[RPBE on rescaled r2SCAN geometries] AlSc (space group Pm3̄m), argon interstitial defect (Arᵢ), p(Ar) = 1 bar, compound formation neglected (remark: not checked against measurements): common logarithm of the equilibrium Ar-to-host atom ratio in solid solution at 100 °C = -109.6, common logarithm of the equilibrium Ar-to-host atom ratio in solid solution at 400 °C = -63.7, common logarithm of the equilibrium Ar-to-host atom ratio in solid solution at 800 °C = -42.4